When LiCdBS3 (P1) (wavelength: 1550) is calculated with crystal optics for second-harmonic generation (r²SCAN's bands, shifted to HSE06's gap), the walk-off of the best phase-matched direction at 1550 nm is 5.0 degrees, the birefringence at 1550 nm is 0.256 and the shortest phase-matched harmonic is 337 nm.

We ran crystal optics for second-harmonic generation (r²SCAN+rVV10's bands, shifted to HSE06's gap) on NbSbO₄ (Cc) (wavelength: 1550) and found that its walk-off of the best phase-matched direction at 1550 nm is 0.8 degrees, its birefringence at 1550 nm is 0.075 and its shortest phase-matched harmonic is 603 nm.